DFT results

alpha-Al2O3, V_Al-Si_Al pair, charge 0, spin 1, about C1 symmetry, nucleus: Al with 6 O at 1.82 to 1.99 Å, 1.94 Å from the atom with the most spin / r2SCAN on HSE06 geometries (remark: the isotropic part lacks core polarization) / ²⁷Al Fermi contact coupling A_iso: -9.94 MHz / ²⁷Al anisotropic hyperfine constant b (A∥ = a + 2b): 0.49 MHz